According to HISS, a Ga dangling bond (backed by two As and one O) near the interface of Al2O3 on cation-terminated In0.5Ga0.5As(001) (0.5 Å into the In0.5Ga0.5As from interface 2, the lower cation-terminated (001) face of In0.5Ga0.5As against Al2O3, total charge -1, reaction: Ga-H + H in a bond of the channel → bare Ga + H2) (remark: one path at one site in one model; the bonds that change differ from those named; not checked against measurements) has an energy of the initial state relative to the neutral dangling bond alone, H2 in the gas and an electron at the conduction edge of In0.5Ga0.5As of -0.09 eV, an energy of the transition state relative to the neutral dangling bond alone, H2 in the gas and an electron at the conduction edge of In0.5Ga0.5As of 1.03 eV and an energy of the final state relative to the neutral dangling bond alone, H2 in the gas and an electron at the conduction edge of In0.5Ga0.5As of 0.29 eV.